With DFT-HSE06, we obtain for F replacing N (4-fold site) in monoclinic Hf₂SrN₃ (space group C2/m) (1 out of 15) a density of states N(E) averaged over approximately E_F ± 0.4 eV of 0.208 states/eV per atom.
Calculations on the (001) facet of monoclinic Nb₂ScO₆ (space group P2₁/c) (8.5 Å thin film) with DFT-r2SCAN yield a calculated energy band gap of 0.00 eV.
With DFT-HSE06, we obtain for the (110) facet of CsCl-type AlY (5.0 Å thin film) a calculated energy band gap of 0.00 eV.
Calculations on Ni replacing Ag in monoclinic AgNCO (space group P2₁/m) (1 out of 8) with r2SCAN+rVV10 yield a net μ_spin per cell of 1 μ_B and a maximum spin magnetic moment on a single atom of 0.978 μ_B.